bare W(100), one impact of a neutral 8 eV He atom, incident along the normal, on a line that passes 1.87 Å from W at the top and 0.60 Å from W 1.5 Å below the top, slab at 0 K, at the moment of the greatest force on the projectile | r2SCAN molecular dynamics (remark: one trajectory, not a mean) | force on the bombarding species: 13.1 eV/Å | projectile distance to the closest tungsten atom: 1.41 angstrom | depth of the incident particle beneath the highest host atom (negative when above): 0.38 angstrom | E_k(projectile): 1.22 eV